HgSr2O2I2 (C2/m, monoclinic) by r²SCAN+rVV10 => field gradient Vzz (Hg) -64.9 ×10²¹ V/m², field gradient's asymmetry (Hg) 0.15
TiNb6Pt (Amm2) by r2SCAN meta-GGA => field gradient Vzz (Pt) -6.08 ×10²¹ V/m², field gradient's asymmetry (Pt) 0.77
InMgLa3 (Cmcm, orthorhombic) by r2SCAN meta-GGA => field gradient Vzz (Mg) -0.27 ×10²¹ V/m², field gradient's asymmetry (Mg) 0.18, quadrupole coupling size (Mg) 1.30 MHz, highest NQR line (Mg) 0.387 MHz, field gradient Vzz (In) -1.54 ×10²¹ V/m², field gradient's asymmetry (In) 0.55
Pu2CuLiS5 (Cmc2_1, orthorhombic) by r2SCAN meta-GGA => field gradient Vzz (Li) 0.02 ×10²¹ V/m², field gradient Vzz (Cu) 7.83 ×10²¹ V/m², field gradient's asymmetry (Cu) 0.40, quadrupole coupling size (Cu) 41.7 MHz, highest NQR line (Cu) 21.4 MHz
Ir2Rh3Mn2 (C2/m, monoclinic) by r2SCAN meta-GGA => field gradient Vzz (Ir) 1.30 ×10²¹ V/m², field gradient's asymmetry (Ir) 0.50
Sr4Au2O (I4/mmm) by r2SCAN meta-GGA => field gradient Vzz (Au) 12.7 ×10²¹ V/m², field gradient's asymmetry (Au) 0.00, quadrupole coupling size (Au) 168 MHz, highest NQR line (Au) 83.9 MHz
ZnAuPd6 (P4/mmm, tetragonal) by r2SCAN meta-GGA => field gradient Vzz (Au) 0.68 ×10²¹ V/m², field gradient's asymmetry (Au) 0.00, quadrupole coupling size (Au) 9.00 MHz, highest NQR line (Au) 4.50 MHz
In3IrSc3Si2 (P-62m, hexagonal) by r2SCAN meta-GGA => field gradient Vzz (Ir) 5.10 ×10²¹ V/m², field gradient's asymmetry (Ir) 0.00
Pt2RhV (P4/mmm, tetragonal) by r2SCAN meta-GGA => field gradient Vzz (Pt) -4.62 ×10²¹ V/m², field gradient's asymmetry (Pt) 0.29
Sr3InGa (Cmcm) by r2SCAN meta-GGA => field gradient Vzz (In) -2.81 ×10²¹ V/m², field gradient's asymmetry (In) 0.02, quadrupole coupling size (In) 52.5 MHz, highest NQR line (In) 8.76 MHz, field gradient Vzz (Ga) -1.80 ×10²¹ V/m², field gradient's asymmetry (Ga) 0.03
NpAgLi2Se4 (P2/m, monoclinic) by r2SCAN meta-GGA => field gradient Vzz (Ag) 1.64 ×10²¹ V/m², field gradient's asymmetry (Ag) 0.40
Zr4PtAu (P4/mcc) by r2SCAN meta-GGA => field gradient Vzz (Pt) -8.68 ×10²¹ V/m², field gradient's asymmetry (Pt) 0.00
IrHfBa (P4/nmm, tetragonal) by r2SCAN meta-GGA => field gradient Vzz (Hf) 15.4 ×10²¹ V/m²
BaMgAuGa2 (Imm2) by r2SCAN meta-GGA => field gradient Vzz (Au) 22.1 ×10²¹ V/m², field gradient's asymmetry (Au) 0.16, quadrupole coupling size (Au) 292 MHz, highest NQR line (Au) 147 MHz
AuYSi (P6_3/mmc, hexagonal) by r2SCAN meta-GGA => field gradient Vzz (Si) -0.71 ×10²¹ V/m²
Pt4RhMn3 (Cmmm, orthorhombic) by r2SCAN meta-GGA => field gradient Vzz (Rh) -0.60 ×10²¹ V/m²
Cu3Ir (P4/nmm, tetragonal) by r2SCAN meta-GGA => field gradient Vzz (Ir) 0.68 ×10²¹ V/m², field gradient's asymmetry (Ir) 0.00, quadrupole coupling size (Ir) 13.3 MHz, highest NQR line (Ir) 6.67 MHz
AuAgHf4N2 (Amm2, orthorhombic) by r2SCAN meta-GGA => field gradient Vzz (Au) 29.9 ×10²¹ V/m², field gradient's asymmetry (Au) 0.11, quadrupole coupling size (Au) 396 MHz, highest NQR line (Au) 198 MHz
InPtMg2Ba (I4mm, tetragonal) by r2SCAN meta-GGA => field gradient Vzz (Pt) -16.6 ×10²¹ V/m², field gradient's asymmetry (Pt) 0.00
Ba2Pt2Cu (Immm) by r2SCAN meta-GGA => field gradient Vzz (Pt) 33.9 ×10²¹ V/m², field gradient's asymmetry (Pt) 0.79
Ir3ScB (Pm-3m, cubic) by r2SCAN meta-GGA => field gradient Vzz (Ir) -10.9 ×10²¹ V/m², field gradient's asymmetry (Ir) 0.00, quadrupole coupling size (Ir) 215 MHz, highest NQR line (Ir) 107 MHz
Ag2PtPdBa8 (P2/m, monoclinic) by r2SCAN meta-GGA => field gradient Vzz (Pt) -5.74 ×10²¹ V/m², field gradient's asymmetry (Pt) 0.59
CdIrGd4 (F-43m, cubic) by r2SCAN meta-GGA => field gradient Vzz (Ir) 26.8 ×10²¹ V/m², field gradient's asymmetry (Ir) 0.14, quadrupole coupling size (Ir) 528 MHz, highest NQR line (Ir) 265 MHz
Pt4PdSr2Si3 (P-4m2, tetragonal) by r2SCAN meta-GGA => field gradient Vzz (Pd) -0.32 ×10²¹ V/m²
Hg3KRb4F12 (Im-3m, cubic) by r2SCAN meta-GGA => field gradient Vzz (Hg) -13.3 ×10²¹ V/m²
HgCrIO6 (P312) by r2SCAN meta-GGA => field gradient Vzz (Hg) -5.93 ×10²¹ V/m², field gradient's asymmetry (Hg) 0.05, quadrupole coupling size (Hg) 55.5 MHz, highest NQR line (Hg) 27.8 MHz
SrIrSbO6 (P-31c) by r2SCAN meta-GGA => field gradient Vzz (Ir) -30.9 ×10²¹ V/m², field gradient's asymmetry (Ir) 0.00
IrCaP (P2_13, cubic) by r2SCAN meta-GGA => field gradient Vzz (Ir) 29.5 ×10²¹ V/m², field gradient's asymmetry (Ir) 0.00
Y3RhPt2InSn2 (Amm2) by r2SCAN meta-GGA => field gradient Vzz (Pt) 42.5 ×10²¹ V/m², field gradient's asymmetry (Pt) 0.12
HgBa2SbP (P2_1/m, monoclinic) by r²SCAN+rVV10 => field gradient Vzz (Hg) 55.8 ×10²¹ V/m², field gradient's asymmetry (Hg) 0.46, quadrupole coupling size (Hg) 522 MHz, highest NQR line (Hg) 270 MHz
Os2BaSi2 (Fddd, orthorhombic) by r2SCAN meta-GGA => field gradient Vzz (Os) 27.8 ×10²¹ V/m², field gradient's asymmetry (Os) 0.40
orthorhombic OsB2 (Pmmn) by r2SCAN meta-GGA => field gradient Vzz (Os) -9.10 ×10²¹ V/m², field gradient's asymmetry (Os) 0.94, quadrupole coupling size (Os) 189 MHz, highest NQR line (Os) 108 MHz